Calculated properties

Task: estimate the DFT (PBEsol) result for Hf3ZrC4 [Pm-3m, cubic].
Answer: energy of formation -0.97 eV/atom

Q: What does DFT (r2SCAN) give for V6MnGe [Pm-3, cubic]?
A: The energy of formation is -0.23 eV/atom.

Q: What does HSEsol give for LaLuO3 [Pnma]?
A: The energy of formation is -3.69 eV/atom.

Q: What does r2SCAN+rVV10 give for YZnPO [R-3m, rhombohedral]?
A: The energy of formation is -2.11 eV/atom.

Task: estimate the DFT (r2SCAN) result for Na3Tl4 [R-3m, rhombohedral].
Answer: energy of formation -0.16 eV/atom

Task: estimate the r2SCAN+rVV10 result for Mn5Ge3 [P63/mcm, hexagonal].
Answer: energy of formation -0.22 eV/atom

Q: What does vdW-DF-cx give for SbTe2S6 [C2/m, monoclinic]?
A: The energy of formation is -0.03 eV/atom.

Q: What does r2SCAN+rVV10 give for AgHg2InTe4 [I-42m, tetragonal]?
A: The energy of formation is -0.24 eV/atom.

Q: What does r2SCAN+rVV10 give for Ga4SbAs3 [P-43m, cubic]?
A: The energy of formation is -0.35 eV/atom.

Q: What does DFT (r2SCAN) give for NaBC4N4 [Fd-3m]?
A: The energy of formation is 0.01 eV/atom.

Task: estimate the r2SCAN+rVV10 result for SrAs2O6 [P-31m, trigonal].
Answer: energy of formation -2.00 eV/atom

Task: estimate the hybrid DFT (HSE06) result for CuPt-type InGaP2.
Answer: energy of formation -0.39 eV/atom

Q: What does r2SCAN+D4 give for Bi4TeSe2 [R-3m]?
A: The energy of formation is -0.25 eV/atom.

Q: What does DFT (r2SCAN) give for Li5Ga6 [Cmmm, orthorhombic]?
A: The energy of formation is -0.29 eV/atom.

Task: estimate the r2SCAN+rVV10 result for RbScP4O12 [C2/c].
Answer: energy of formation -2.63 eV/atom

Task: estimate the DFT (r2SCAN) result for La9Co2In3 [P-3m1, trigonal].
Answer: energy of formation -0.33 eV/atom